First-principles data

Within r2SCAN+SOC, La incorporated on the Sr sublattice (LaSr) in Pt1 Sr3 (P312) (sublattice concentration 1/18) (remark: doubtful: it includes the strain energy of another functional's geometry) is found to have a substitution energy of 0.00 eV.
Within r²SCAN, Cl incorporated on the C sublattice (ClC) (site 1 of 2) in C2 Hf4 N3 Nb1 (Cm) (sublattice concentration 1/6) is found to have a substitution energy of 3.33 eV.
Within r²SCAN, C incorporated on the N sublattice (CN) in Cd1 Co3 N1 (Pm-3m) (sublattice concentration 1/7) is found to have a substitution energy of 0.48 eV.
Within PET-OMat-S (machine-learned potential), N substituting for Se (site 1 of 2) in Y4AsSe3 (I4/mmm) (1 in 12) is found to have a substitution energy of 0.84 eV.
Ge incorporated on the In sublattice (GeIn) in ordered LiIn0.5Al0.5Se2 (I-42m) (sublattice concentration 1/4) was studied in PBEsol, where its substitution energy equals 1.31 eV.
Vanadium incorporated on the Nb sublattice in Au1 Nb6 Rh1 (Pm-3) (sublattice concentration 1/24) was studied in r²SCAN, where its substitution energy equals 0.23 eV.
Within HSE06, Sb incorporated on the Bi sublattice (SbBi) in Bi1 Pt1 Se1 (P213) (sublattice concentration 1/8) is found to have a substitution energy of -0.26 eV.
O substituting for C (next to 6 W) in Ti2W3C2N3 (P3m1) (1 in 8) was studied in PBEsol, where its substitution energy equals 0.56 eV.
Fe incorporated on the Cu sublattice (FeCu) in Cu2 Ge1 O4 (C2/c) (sublattice concentration 1/8) was studied in r2SCAN+rVV10 (remark: doubtful: it includes the strain energy of another functional's geometry), where its substitution energy equals -1.26 eV.
Na incorporated on the Ca sublattice (NaCa) in Al3 Ca2 Pd1 (P63/mmc) (sublattice concentration 1/12) was studied in HSE06, where its substitution energy equals 0.92 eV.
Ti incorporated on the vanadium sublattice (Ti_V) in Ni1 Pt1 Ru1 V1 (Pmmm) (sublattice concentration 1/8) was studied in PBEsol, where its substitution energy equals -1.15 eV.
Within HSE06, Sr incorporated on the Gd sublattice (SrGd) in Gd1 Rb1 Te4 (P4/nbm) (sublattice concentration 1/4) (remark: doubtful: it includes the strain energy of another functional's geometry) is found to have a substitution energy of 0.68 eV.